compound  symmetry  system  functional  remark  smallest-magnitude principal value of the ¹³⁹La hyperfine tensor [MHz]  lanthanum-139 principal hyperfine constant A_2 (second largest in magnitude) [MHz]  largest-magnitude principal value of the HFC tensor A(¹³⁹La) [MHz]
hexagonal La2O3  P-3m1, No. 164  substitutional scandium impurity at the lanthanum site (Sc_{La}), charge -1, spin 1/2, about Cs symmetry, nucleus: La with 7 O at 2.34 to 2.84 Å, with the most spin  HSE06 hybrid DFT  hardly checked against measurements for such a metal; the cell is far too small for this state; the orbital term is left out, and may be large; the isotropic part lacks core polarization  3.65  6.82  19.4